First-principles data

r²SCAN predicts that the (1 0 1) surface plane of Zr-Ni compound Zr₂Ni (I4/mcm, #140) (4.0 Å film) has a surface energy per unit area of 1.81 J m-2.
HSE06 predicts that ordered SnS₀.₅Se₀.₅ (1 0 0) (Pmn2₁, #31) (6.2 Å film) has a theoretical band gap E_g of 1.19 eV.
PBE gives a neutral Si-site vacancy (next to 7 Co, 5 Ge and 1 Si) in ordered CoGe₀.₅Si₀.₅ (P2₁, #4) (32-atom cell, from the pure elements) (remark: doubtful: it includes the strain energy of another functional's geometry) an energy of formation of 2.06 eV.
PBE+U predicts that SrPbTiSnO₆ (F4̄3m, #216) (remark: doubtful) has a direction-averaged hole mass m_h (harmonic mean) of 1.355 m₀.
PBE predicts that niobium tetratelluride (P4/mcc, #124) has a formation energy per atom of -0.38 eV per atom.
HSE06@PBE gives a 2D slab of ordered Hf₀.₅Zr₀.₅O₂ (C2/m, #12) (1 layer) a VBM depth below vacuum of 9.06 eV.
r²SCAN gives Sb substituting for Se (site 2 of 2) in Sr2SeS (P4/nmm) (25% Sb) (remark: doubtful: the moment doesn't fit the electron count, so bands are partly filled on this k-mesh) a theoretical maximum bandgap in the neighbourhood of the Fermi energy of 0.888 eV and a theoretical electronic gap between occupied and empty levels of 0.000 eV.
PBE predicts that the (110) surface of YPtSb (F-43m) (4.6 Å film) has an electron affinity (EA) of 3.30 eV.
PBE+D3(BJ) predicts that ZnSiCl6 (R-3) has a theoretical maximum bandgap in the neighbourhood of the Fermi energy of 2.391 eV and a theoretical electronic gap between occupied and empty levels of 2.391 eV.
MACE-MPA-0 (machine-learned potential) predicts that B₄P₃N (Pm3̄m, #221) has a modulus of rigidity (Hill average) of 109.6 GPa, a VRH Young's modulus of 270.9 GPa and a largest normal-mode wavenumber at the simulation cell's Brillouin-zone center of 409.4 cm⁻¹.
PBE+D3 gives a 2D slab of lithium bismuth chloride LiBiCl₄ (C2/m, #12) (1 layer) an electron affinity (EA) of 4.55 eV.
PET-OMat-S (machine-learned potential) predicts that ordered In₀.₆Ga₀.₄P₀.₆As₀.₄ (R3m, #160) has a volume per atom of 25.4 Å³/atom.